Q: What does DFT-HSE06 give for a neutral Cu interstitial in BaSr2CrF8 (P-1) (36-atom cell)?
A: The largest displacement of a host atom is 1.602 Å.